Calculated properties

When Sc2Al4As5Se (space group C2) is calculated with AM05, the density of states within about 0.4 eV of the Fermi level is 0.212 states/eV per atom.

When a boron-on-aluminum substitution (B_Al) (site 1 of 3) in GaAl5N5P (space group R3) (substitution level 1/10) is calculated with DFT (r2SCAN), the substitution energy is 2.00 eV.

When S substituting for Te (site 1 of 3) in a sheet of WMoSeTe3 (1 in 18) is calculated with DFT (PBEsol), the substitution energy is -1.18 eV.

We ran hybrid DFT (HSE06) on chalcopyrite BeGeAs2 and found that its lattice constant a is 5.395 Å, its lattice constant c is 10.84 Å, its density is 4.874 g/cm³, its mean distance to the nearest neighbour is 2.298 Å and its shortest distance between two atoms is 2.253 Å.

When a neutral interstitial oxygen atom (O_i) in calcium nitride Ca2N (space group R-3m) (36-atom simulation cell, N-rich chemical potentials) is calculated with DFT (LDA) (remark: doubtful: it includes the strain energy of another functional's geometry), the defect formation energy is -4.78 eV.

When an antimony-on-germanium substitution (Sb_Ge) (site 3 of 3) in lanthanum platinum silver germanide La2Pt3AgGe4 (space group C222) (substitution level 1/12) is calculated with optB88-vdW, the density of states within about 0.4 eV of the Fermi level is 0.425 states/eV per atom.

When a cadmium-on-magnesium substitution (Cd_Mg) in intermetallic Ca2MgCu4 (space group I4/mcm) (substitution level 1/4) is calculated with AM05, the density of states within about 0.4 eV of the Fermi level is 0.480 states/eV per atom.

We ran hybrid DFT (HSE06) on a scandium-on-zirconium substitution (Sc_Zr) (18-fold site) in zirconium cobalt phosphide Zr2Co12P7 (space group P-6) (substitution level 1/4) (remark: doubtful: the run may have ended in a false, metastable or unconverged electronic or spin state) and found that its density of states within about 0.4 eV of the Fermi level is 0.231 states/eV per atom, its spin polarisation near the Fermi level is 34.69 %, its net spin moment of the cell is 13.94 μB and its largest spin moment on one atom is 1.762 μB.

When a neutral nitrogen vacancy (V_N) (next to 6 Hf) in hafnium titanium nitride Hf6TiN7 (space group R-3) (28 atoms per supercell, pure elements as reference) is calculated with hybrid DFT (HSE06) (remark: doubtful: it includes the strain energy of another functional's geometry), the defect formation energy is 3.27 eV.

When a neutral Pt interstitial in La2Pt3NiAl4 (space group P-4m2) (30-atom cell) is calculated with DFT (r2SCAN), the largest shift of a host atom is 2.458 Å.

When the potassium niobium oxide KNbO3 (space group R-3) is calculated with HSEsol, the calculated band gap is 5.45 eV.

We ran DFT (PBEsol) on an iodine-on-selenium substitution (I_Se) (next to 3 In) in indium tin selenide In4SnSe8 (space group R3m) (substitution level 1/16) and found that its density of states within about 0.4 eV of the Fermi level is 0.135 states/eV per atom.

We ran DFT (r2SCAN) on a neutral interstitial lithium atom (Li_i) in barium lead tin oxide Ba4PbSn3O12 (space group Im-3m) (40 atoms per supercell, pure elements as reference) and found that its defect formation energy is -0.21 eV.

We ran rev-vdW-DF2 on the (110) surface of VW (space group P4/nmm) (8.7 Å film) (remark: doubtful: it includes the strain energy of another functional's geometry) and found that its surface energy is 3.21 J/m².

When the CaCO3 (001) surface (space group P-1) (6.2-Å-thick slab) is calculated with DFT (PBEsol), the ionization potential is 5.93 eV.

When a neutral arsenic vacancy (V_As) in UAsS (space group P4/nmm) (24 atoms per supercell, pure elements as reference) is calculated with DFT (LDA), the defect formation energy is 1.38 eV.